Simulation summary

Within r²SCAN-D4/SMD//B3LYP-D4, H3PO4-mediated W–O bond scission in the WO3 model cluster WO2(OH)-OWO2OH in water (1 supplementary explicit water, [etchant] 1 mol/L, the new group coordinating to the metal as the first step) (remark: this method missed its lab check; includes the metal's uptake of water; the metal may hold too few waters; forms with a further bridge, which can be much lower, were left out) is found to have a Gibbs energy of the reactant complex relative to the separated reactants (25 °C) of -20.9 kJ/mol, a Gibbs energy of the first transition state relative to the separated reactants (W-O forms, 25 °C) of -19.3 kJ/mol, a Gibbs energy of the first intermediate relative to the separated reactants (with the bond whole and a new group other than water on the metal, 25 °C) of -38.7 kJ/mol, a Gibbs energy of the second transition state relative to the separated reactants (W-O forms, 25 °C) of -19.3 kJ/mol, a Gibbs energy of the second intermediate relative to the separated reactants (with the bond whole and a new group other than water on the metal, 25 °C) of -24.8 kJ/mol and a Gibbs energy of the third transition state relative to the separated reactants (W-O breaks, 25 °C) of -3.2 kJ/mol.
the aqueous oxidation of the Ge-Si bond of Ge(OH)2-Si on an edge of a ten-atom cage cut from silicon and capped with H, as on a (100) face, with Si elsewhere (a cluster model of SiGe) by H2O2 (reactants plus 3 explicit H2O, etchant conc. 1 M, multistep oxidative route) was studied in PBE0-D3(BJ)/SMD//B3LYP-D4 (remark: this method missed its lab check), where its Gibbs energy of the reactant complex relative to the separated reactants (25 °C) equals 10.2 kJ/mol, its Gibbs energy of the first transition state relative to the separated reactants (Si-O forms and 2 H transfers, 25 °C) equals 73.0 kJ/mol, its Gibbs energy of the first intermediate relative to the separated reactants (with the bond whole, 25 °C) equals 58.7 kJ/mol, its Gibbs energy of the second intermediate relative to the separated reactants (with the bond broken and nothing in its place, 25 °C) equals 53.4 kJ/mol, its Gibbs energy of the third transition state relative to the separated reactants (Ge-O forms, O-O breaks and 2 H transfers, 25 °C) equals 79.5 kJ/mol and its Gibbs energy of the product complex relative to the separated reactants (25 °C) equals -401.0 kJ/mol.
Within ωB97M-V/SMD//B3LYP-D4, the aqueous cleavage of the Ge-O bond of Ge(OH)3-OH by acid hydrolysis with H3O⁺ (3 further explicit waters, etchant at 1 mol/L, associative path) (remark: this method missed its lab check; probably too high, as the hydronium must stay beside the bond) is found to have a Gibbs energy of the reactant complex relative to the separated reactants (25 °C) of 30.3 kJ/mol, a Gibbs energy of the first transition state relative to the separated reactants (Ge-O forms and H transfer, 25 °C) of 45.8 kJ/mol, a Gibbs energy of the intermediate relative to the separated reactants (adduct, 25 °C) of 41.2 kJ/mol, a Gibbs energy of the second transition state relative to the separated reactants (Ge-O breaks and H transfer, 25 °C) of 45.9 kJ/mol and a Gibbs energy of the product complex relative to the separated reactants (25 °C) of 28.2 kJ/mol.
HF-mediated Ge–O bond scission in the GeO2 model cluster Ge(OH)3-OGe(OH)3 in water (6 additional explicit water molecules, 1 M etchant, associative mechanism) was studied in LC-ωPBE-D3(BJ)/SMD//B3LYP-D4 (remark: this method missed its lab check), where its Gibbs energy of the reactant complex relative to the separated reactants (25 °C) equals 14.1 kJ/mol, its Gibbs energy of the first transition state relative to the separated reactants (Ge-F forms, 25 °C) equals 24.5 kJ/mol, its Gibbs energy of the first intermediate relative to the separated reactants (adduct, 25 °C) equals 14.9 kJ/mol, its Gibbs energy of the second transition state relative to the separated reactants (H transfer, 25 °C) equals 17.3 kJ/mol, its Gibbs energy of the second intermediate relative to the separated reactants (adduct, 25 °C) equals 17.6 kJ/mol and its Gibbs energy of the third transition state relative to the separated reactants (Ge-O breaks, 25 °C) equals 24.2 kJ/mol.
the aqueous-phase Si–N bond cleavage of Si(OSiH3)3–NHSiH3 (silicon oxynitride cluster) by OH⁻ in the presence of N(CH3)4⁺ (associative mechanism, 3 additional explicit waters, preformed etchant complex at 1 mol/L) was studied in ωB97M-V/SMD//B3LYP-D4 (remark: this method missed its lab check), where its Gibbs energy of the reactant complex relative to the separated reactants (25 °C) equals 28.7 kJ/mol, its Gibbs energy of the first transition state relative to the separated reactants (Si-O forms, 25 °C) equals 34.6 kJ/mol, its Gibbs energy of the intermediate relative to the separated reactants (adduct, 25 °C) equals -12.2 kJ/mol, its Gibbs energy of the second transition state relative to the separated reactants (Si-N breaks and 2 H transfers, 25 °C) equals 39.4 kJ/mol and its Gibbs energy of the product complex relative to the separated reactants (25 °C) equals -45.9 kJ/mol.
the aqueous cleavage of the Si-O bond of Si(OSiH3)(OH)2-OH (a cluster model of SiO2) by HO2⁻ (keeping its O-O bond) (3 further explicit waters, etchant at 1 mol/L, associative path) was studied in ωB97M-V/SMD//B3LYP-D4 (remark: this method missed its lab check), where its Gibbs energy of the reactant complex relative to the separated reactants (25 °C) equals -16.4 kJ/mol, its Gibbs energy of the first transition state relative to the separated reactants (Si-O forms, 25 °C) equals 17.5 kJ/mol, its Gibbs energy of the intermediate relative to the separated reactants (adduct, 25 °C) equals 3.7 kJ/mol, its Gibbs energy of the second transition state relative to the separated reactants (Si-O breaks and H transfer, 25 °C) equals 54.6 kJ/mol and its Gibbs energy of the product complex relative to the separated reactants (25 °C) equals 3.3 kJ/mol.
HCl-mediated Sn–O bond scission in the SnO2 model cluster Sn(OH)F2-OSn(OH)3 in water (3 extra explicit H2O, [preassociated etchant] = 1 M, via initial coordination of the entering group to the metal) was studied in PBE0-D3(BJ)/SMD//B3LYP-D4 (remark: this method missed its lab check; includes the metal's uptake of water; the metal may hold too few waters; forms with a further bridge, which can be much lower, were left out), where its Gibbs energy of the reactant complex relative to the separated reactants (25 °C) equals -105.6 kJ/mol, its Gibbs energy of the first transition state relative to the separated reactants (Sn-Cl forms, 25 °C) equals -80.1 kJ/mol, its Gibbs energy of the intermediate relative to the separated reactants (with the bond whole and a new group other than water on the metal, 25 °C) equals -159.2 kJ/mol, its Gibbs energy of the second transition state relative to the separated reactants (Sn-O breaks, 25 °C) equals -103.4 kJ/mol and its Gibbs energy of the product complex relative to the separated reactants (25 °C) equals -130.9 kJ/mol.
Within LC-ωPBE-D3(BJ)/SMD//B3LYP-D4, the aqueous cleavage of the Ge-S bond of Ge(OH)3-SGeH3 (a cluster model of sulfur-passivated germanium) by H3PO4 (3 further explicit waters, etchant at 1 mol/L, associative path) (remark: this method missed its lab check) is found to have a Gibbs energy of the reactant complex relative to the separated reactants (25 °C) of 19.6 kJ/mol.
the breaking of the Hf-O bond in a cluster model of HfO2, Hf(OH)3-OHf(OH)3, on reaction with HF2⁻ in the aqueous phase (plus 6 explicit H2O, etchant conc. 1 M, route beginning with attachment of the incoming group to the metal) was studied in ωB97M-V/C-PCM//B3LYP-D4 (remark: this method missed its lab check; includes the metal's uptake of water; the metal may hold too few waters; forms with a further bridge, which can be much lower, were left out), where its Gibbs energy of the reactant complex relative to the separated reactants (25 °C) equals -177.3 kJ/mol, its Gibbs energy of the first transition state relative to the separated reactants (Hf-F forms, 25 °C) equals -145.7 kJ/mol, its Gibbs energy of the first intermediate relative to the separated reactants (with the bond whole and a new group other than water on the metal, 25 °C) equals -208.7 kJ/mol, its Gibbs energy of the second transition state relative to the separated reactants (Hf-F forms, 25 °C) equals -181.2 kJ/mol, its Gibbs energy of the second intermediate relative to the separated reactants (with the bond whole and a new group other than water on the metal, 25 °C) equals -249.8 kJ/mol and its Gibbs energy of the third transition state relative to the separated reactants (Hf-O breaks, 25 °C) equals -191.0 kJ/mol.
the aqueous cleavage of the Ga-O bond of Ga(OH)2(H2O)-OZn(OH)(H2O)2 (a cluster model of an oxide of In, Ga, Zn or Sn, such as IGZO or ITO) by HF with H3O⁺ (3 extra explicit H2O, [preassociated etchant] = 1 M, via initial coordination of the entering group to the metal) was studied in ωB97M-V/C-PCM//B3LYP-D4 (remark: this method missed its lab check; includes the metal's uptake of water; the metal may hold too few waters; forms with a further bridge, which can be much lower, were left out), where its Gibbs energy of the reactant complex relative to the separated reactants (25 °C) equals -96.9 kJ/mol, its Gibbs energy of the first transition state relative to the separated reactants (Ga-F forms, 25 °C) equals -74.1 kJ/mol and its Gibbs energy of the second transition state relative to the separated reactants (Ga-O breaks and 2 H transfers, 25 °C) equals -69.7 kJ/mol.
the aqueous cleavage of the Ge-Si bond of Ge(OH)3-SiH3 (a cluster model of SiGe) by OH⁻ with N(CH3)4⁺ (3 further explicit waters, etchant at 1 mol/L, its parts already together, associative path) was studied in LC-ωPBE-D3(BJ)/SMD//B3LYP-D4 (remark: this method missed its lab check), where its Gibbs energy of the reactant complex relative to the separated reactants (25 °C) equals -7.4 kJ/mol, its Gibbs energy of the first transition state relative to the separated reactants (Ge-O forms, 25 °C) equals 27.6 kJ/mol, its Gibbs energy of the first intermediate relative to the separated reactants (adduct, 25 °C) equals 6.6 kJ/mol, its Gibbs energy of the second transition state relative to the separated reactants (Ge-Si breaks, 25 °C) equals 87.1 kJ/mol, its Gibbs energy of the second intermediate relative to the separated reactants (with the bond broken and a new group on the center, 25 °C) equals 81.6 kJ/mol and its Gibbs energy of the third transition state relative to the separated reactants (H transfer, 25 °C) equals 83.0 kJ/mol.
the breaking of the Si-Ge bond in a cluster model of SiGe, Si(GeH3)(OH)2-GeH3, on reaction with OH⁻ in the aqueous phase (2 additional explicit water molecules, 1 M etchant, associative mechanism) was studied in r²SCAN-D4/SMD//B3LYP-D4 (remark: this method missed its lab check), where its Gibbs energy of the reactant complex relative to the separated reactants (25 °C) equals -30.9 kJ/mol, its Gibbs energy of the first transition state relative to the separated reactants (Si-O forms, 25 °C) equals 24.8 kJ/mol, its Gibbs energy of the first intermediate relative to the separated reactants (adduct, 25 °C) equals -12.2 kJ/mol, its Gibbs energy of the second intermediate relative to the separated reactants (with the bond broken and a new group on the center, 25 °C) equals -50.7 kJ/mol, its Gibbs energy of the third transition state relative to the separated reactants (H transfer, 25 °C) equals -51.5 kJ/mol and its Gibbs energy of the product complex relative to the separated reactants (25 °C) equals -118.1 kJ/mol.